At the PBEsol level, a two-dimensional TiOI2 monolayer with the NbOI2-type lattice (in a form with the cell's two metals shifted opposite ways, on its own relaxed lattice) (remark: not checked against measurements; rough, as the gap is nearly or fully closed; the gap closes away from the polar form, so it's sensitive to the k-mesh) shows an energy relative to the polar phase of 5.67 meV per 8-atom cell.